Computed values

With HSE06, we obtain for V_Cd (q = 0) (site 2 of 2) in Cd2HgZn2Te5 (Cm) (30-atom cell) (remark: doubtful: the run may have ended in a false, metastable or unconverged electronic or spin state) a calculated maximum gap around the Fermi energy of 0.961 eV.
With optB86b-vdW+SOC, we obtain for the (100) facet of PuIr2Si2 (P4/nmm) (4.1 Å film) (remark: not the ground state) a DOS within ~0.2 eV of EF of 1.754 states/eV per atom, a largest on-site spin moment of 4.678 Bohr magnetons and a magnitude of the largest atomic orbital magnetic moment of 2.727 Bohr magnetons.